DFT results

[r²SCAN+rVV10] melt-quenched amorphous Hf0.75Ti0.16Sr0.09O1.91 (remark: a learned potential made the glass; this method failed its lab check; its conductivities tend to be low): vibrational thermal conductivity at 100 K in the Allen–Feldman model = 0.395 W m-1 K-1, vibrational thermal conductivity at 150 K in the Allen–Feldman model = 0.547 W m-1 K-1, vibrational thermal conductivity at 200 K in the Allen–Feldman model = 0.663 W m-1 K-1, vibrational thermal conductivity at 250 K in the Allen–Feldman model = 0.748 W m-1 K-1, vibrational thermal conductivity at 400 K in the Allen–Feldman model = 0.887 W m-1 K-1, vibrational thermal conductivity at 500 K in the Allen–Feldman model = 0.929 W m-1 K-1
[r²SCAN+rVV10] melt-quenched amorphous Al0.78Hf0.16Ta0.06Ox (remark: a learned potential made the glass; this method failed its lab check; its conductivities tend to be low): vibrational thermal conductivity at 600 K in the Allen–Feldman model = 1.43 W m-1 K-1
[r²SCAN+rVV10] melt-quenched amorphous HfGeOx (Hf:Ge = 92:8) (remark: a learned potential made the glass; this method failed its lab check; its conductivities tend to be low): vibrational thermal conductivity at 600 K in the Allen–Feldman model = 0.980 W m-1 K-1
[r²SCAN+rVV10] melt-quenched amorphous aluminum barium silicon strontium oxynitride (Al0.54Ba0.25Si0.16Sr0.05O1.187N0.162) (remark: a learned potential made the glass; this method failed its lab check; its conductivities tend to be low): vibrational thermal conductivity at 600 K in the Allen–Feldman model = 0.822 W m-1 K-1
[r²SCAN+rVV10] melt-quenched amorphous indium tungsten oxide (W/(In+W) = 0.17) (remark: a learned potential made the glass; this method failed its lab check; its conductivities tend to be low): vibrational thermal conductivity at 100 K in the Allen–Feldman model = 0.412 W m-1 K-1, vibrational thermal conductivity at 150 K in the Allen–Feldman model = 0.534 W m-1 K-1, vibrational thermal conductivity at 200 K in the Allen–Feldman model = 0.617 W m-1 K-1, vibrational thermal conductivity at 250 K in the Allen–Feldman model = 0.674 W m-1 K-1, vibrational thermal conductivity at 400 K in the Allen–Feldman model = 0.762 W m-1 K-1, vibrational thermal conductivity at 500 K in the Allen–Feldman model = 0.789 W m-1 K-1
[r²SCAN+rVV10] melt-quenched amorphous Te0.56Si0.21Ag0.15Se0.08 (remark: a learned potential made the glass; this method failed its lab check; its conductivities tend to be low): vibrational thermal conductivity at 600 K in the Allen–Feldman model = 0.146 W m-1 K-1
[r²SCAN+rVV10] melt-quenched amorphous InGaSnOx (In:Ga:Sn = 48:36:16) (remark: a learned potential made the glass; this method failed its lab check; its conductivities tend to be low): vibrational thermal conductivity at 100 K in the Allen–Feldman model = 0.442 W m-1 K-1, vibrational thermal conductivity at 150 K in the Allen–Feldman model = 0.582 W m-1 K-1, vibrational thermal conductivity at 200 K in the Allen–Feldman model = 0.678 W m-1 K-1, vibrational thermal conductivity at 250 K in the Allen–Feldman model = 0.744 W m-1 K-1, vibrational thermal conductivity at 400 K in the Allen–Feldman model = 0.847 W m-1 K-1, vibrational thermal conductivity at 500 K in the Allen–Feldman model = 0.877 W m-1 K-1
[r²SCAN+rVV10] melt-quenched amorphous As0.36S0.33Se0.31 (remark: a learned potential made the glass; this method failed its lab check; its conductivities tend to be low): vibrational thermal conductivity at 100 K in the Allen–Feldman model = 0.138 W m-1 K-1, vibrational thermal conductivity at 150 K in the Allen–Feldman model = 0.147 W m-1 K-1, vibrational thermal conductivity at 200 K in the Allen–Feldman model = 0.151 W m-1 K-1, vibrational thermal conductivity at 250 K in the Allen–Feldman model = 0.154 W m-1 K-1, vibrational thermal conductivity at 400 K in the Allen–Feldman model = 0.156 W m-1 K-1, vibrational thermal conductivity at 500 K in the Allen–Feldman model = 0.157 W m-1 K-1
[r²SCAN+rVV10] amorphous Si54P29Ba17 oxide (remark: a learned potential made the glass; this method failed its lab check; its conductivities tend to be low): vibrational thermal conductivity at 600 K in the Allen–Feldman model = 0.690 W m-1 K-1
[r²SCAN+rVV10] melt-quenched amorphous C-Si (17 at.% Si, balance C, mass density 2.318 g cm⁻³) (remark: a learned potential made the glass; this method failed its lab check; its conductivities tend to be low): vibrational thermal conductivity at 600 K in the Allen–Feldman model = 1.69 W m-1 K-1
[r²SCAN+rVV10] amorphous Si67Al33 oxynitride with 38% N (remark: a learned potential made the glass; this method failed its lab check; its conductivities tend to be low): vibrational thermal conductivity at 100 K in the Allen–Feldman model = 0.485 W m-1 K-1, vibrational thermal conductivity at 150 K in the Allen–Feldman model = 0.747 W m-1 K-1, vibrational thermal conductivity at 200 K in the Allen–Feldman model = 0.943 W m-1 K-1, vibrational thermal conductivity at 250 K in the Allen–Feldman model = 1.09 W m-1 K-1, vibrational thermal conductivity at 400 K in the Allen–Feldman model = 1.35 W m-1 K-1, vibrational thermal conductivity at 500 K in the Allen–Feldman model = 1.44 W m-1 K-1
[r²SCAN+rVV10] melt-quenched amorphous Al0.5Y0.5Ox (remark: a learned potential made the glass; this method failed its lab check; its conductivities tend to be low): vibrational thermal conductivity at 600 K in the Allen–Feldman model = 1.11 W m-1 K-1
[r²SCAN+rVV10] melt-quenched amorphous Te0.47Ge0.33Se0.2 (remark: a learned potential made the glass; this method failed its lab check; its conductivities tend to be low): vibrational thermal conductivity at 100 K in the Allen–Feldman model = 0.121 W m-1 K-1, vibrational thermal conductivity at 150 K in the Allen–Feldman model = 0.126 W m-1 K-1, vibrational thermal conductivity at 200 K in the Allen–Feldman model = 0.128 W m-1 K-1, vibrational thermal conductivity at 250 K in the Allen–Feldman model = 0.129 W m-1 K-1, vibrational thermal conductivity at 400 K in the Allen–Feldman model = 0.130 W m-1 K-1, vibrational thermal conductivity at 500 K in the Allen–Feldman model = 0.130 W m-1 K-1
[r²SCAN+rVV10] melt-quenched amorphous Al0.52Ti0.35Ta0.13O1.8 (remark: a learned potential made the glass; this method failed its lab check; its conductivities tend to be low): vibrational thermal conductivity at 100 K in the Allen–Feldman model = 0.453 W m-1 K-1, vibrational thermal conductivity at 150 K in the Allen–Feldman model = 0.694 W m-1 K-1, vibrational thermal conductivity at 200 K in the Allen–Feldman model = 0.880 W m-1 K-1, vibrational thermal conductivity at 250 K in the Allen–Feldman model = 1.02 W m-1 K-1, vibrational thermal conductivity at 400 K in the Allen–Feldman model = 1.25 W m-1 K-1, vibrational thermal conductivity at 500 K in the Allen–Feldman model = 1.33 W m-1 K-1
[r²SCAN+rVV10] melt-quenched amorphous silicon calcium oxynitride (Si0.61Ca0.39O0.723N0.591) (remark: a learned potential made the glass; this method failed its lab check; its conductivities tend to be low): vibrational thermal conductivity at 600 K in the Allen–Feldman model = 1.11 W m-1 K-1
[r²SCAN+rVV10] melt-quenched amorphous Si0.73Al0.15Na0.12O1.75 (remark: a learned potential made the glass; the cells have voids; this method failed its lab check; its conductivities tend to be low): vibrational thermal conductivity at 600 K in the Allen–Feldman model = 1.07 W m-1 K-1
[r²SCAN+rVV10] melt-quenched amorphous Te0.37Se0.28Ge0.2Sb0.15 (remark: a learned potential made the glass; this method failed its lab check; its conductivities tend to be low): vibrational thermal conductivity at 100 K in the Allen–Feldman model = 0.128 W m-1 K-1, vibrational thermal conductivity at 150 K in the Allen–Feldman model = 0.133 W m-1 K-1, vibrational thermal conductivity at 200 K in the Allen–Feldman model = 0.135 W m-1 K-1, vibrational thermal conductivity at 250 K in the Allen–Feldman model = 0.136 W m-1 K-1, vibrational thermal conductivity at 400 K in the Allen–Feldman model = 0.138 W m-1 K-1, vibrational thermal conductivity at 500 K in the Allen–Feldman model = 0.138 W m-1 K-1
[r²SCAN+rVV10] melt-quenched amorphous Ge0.37S0.33As0.3 (remark: a learned potential made the glass; this method failed its lab check; its conductivities tend to be low): vibrational thermal conductivity at 600 K in the Allen–Feldman model = 0.235 W m-1 K-1
[r²SCAN+rVV10] melt-quenched amorphous silicon aluminum zirconium oxynitride (Si0.7Al0.22Zr0.08O0.868N0.682) (remark: a learned potential made the glass; this method failed its lab check; its conductivities tend to be low): vibrational thermal conductivity at 100 K in the Allen–Feldman model = 0.462 W m-1 K-1, vibrational thermal conductivity at 150 K in the Allen–Feldman model = 0.702 W m-1 K-1, vibrational thermal conductivity at 200 K in the Allen–Feldman model = 0.883 W m-1 K-1, vibrational thermal conductivity at 250 K in the Allen–Feldman model = 1.02 W m-1 K-1, vibrational thermal conductivity at 400 K in the Allen–Feldman model = 1.26 W m-1 K-1, vibrational thermal conductivity at 500 K in the Allen–Feldman model = 1.34 W m-1 K-1
[r²SCAN+rVV10] melt-quenched amorphous Si0.68Nb0.27La0.05O2.11 (remark: a learned potential made the glass; the cells have voids; this method failed its lab check; its conductivities tend to be low): vibrational thermal conductivity at 600 K in the Allen–Feldman model = 0.798 W m-1 K-1
[r²SCAN+rVV10] melt-quenched amorphous S0.5Te0.26Sb0.24 (remark: a learned potential made the glass; this method failed its lab check; its conductivities tend to be low): vibrational thermal conductivity at 100 K in the Allen–Feldman model = 0.148 W m-1 K-1, vibrational thermal conductivity at 150 K in the Allen–Feldman model = 0.161 W m-1 K-1, vibrational thermal conductivity at 200 K in the Allen–Feldman model = 0.167 W m-1 K-1, vibrational thermal conductivity at 250 K in the Allen–Feldman model = 0.170 W m-1 K-1, vibrational thermal conductivity at 400 K in the Allen–Feldman model = 0.174 W m-1 K-1, vibrational thermal conductivity at 500 K in the Allen–Feldman model = 0.175 W m-1 K-1
[r²SCAN+rVV10] amorphous Y50Si29Zr21 oxide (remark: a learned potential made the glass; this method failed its lab check; its conductivities tend to be low): vibrational thermal conductivity at 100 K in the Allen–Feldman model = 0.429 W m-1 K-1, vibrational thermal conductivity at 150 K in the Allen–Feldman model = 0.582 W m-1 K-1, vibrational thermal conductivity at 200 K in the Allen–Feldman model = 0.686 W m-1 K-1, vibrational thermal conductivity at 250 K in the Allen–Feldman model = 0.758 W m-1 K-1, vibrational thermal conductivity at 400 K in the Allen–Feldman model = 0.872 W m-1 K-1, vibrational thermal conductivity at 500 K in the Allen–Feldman model = 0.908 W m-1 K-1
[r²SCAN+rVV10] melt-quenched amorphous silicon calcium yttrium oxynitride (Si0.72Ca0.17Y0.11O1.021N0.503) (remark: a learned potential made the glass; this method failed its lab check; its conductivities tend to be low): vibrational thermal conductivity at 100 K in the Allen–Feldman model = 0.400 W m-1 K-1, vibrational thermal conductivity at 150 K in the Allen–Feldman model = 0.568 W m-1 K-1, vibrational thermal conductivity at 200 K in the Allen–Feldman model = 0.686 W m-1 K-1, vibrational thermal conductivity at 250 K in the Allen–Feldman model = 0.773 W m-1 K-1, vibrational thermal conductivity at 400 K in the Allen–Feldman model = 0.926 W m-1 K-1, vibrational thermal conductivity at 500 K in the Allen–Feldman model = 0.980 W m-1 K-1
[r²SCAN+rVV10] melt-quenched amorphous Sn0.65Al0.26Mg0.09O1.78 (remark: a learned potential made the glass; this method failed its lab check; its conductivities tend to be low): vibrational thermal conductivity at 100 K in the Allen–Feldman model = 0.427 W m-1 K-1, vibrational thermal conductivity at 150 K in the Allen–Feldman model = 0.598 W m-1 K-1, vibrational thermal conductivity at 200 K in the Allen–Feldman model = 0.723 W m-1 K-1, vibrational thermal conductivity at 250 K in the Allen–Feldman model = 0.813 W m-1 K-1, vibrational thermal conductivity at 400 K in the Allen–Feldman model = 0.958 W m-1 K-1, vibrational thermal conductivity at 500 K in the Allen–Feldman model = 1.00 W m-1 K-1